Computed values

PBEsol run on HfZrTi4N6 (space group C2/m, #12) finished: formation enthalpy = -1.9 eV per atom
PET-MAD-S 1.6 (machine-learned potential) run on SnSiGe2 (space group P-4m2) finished: lowest Γ-point phonon frequency excluding acoustic modes (imaginary reported as negative) = 74.99 cm^-1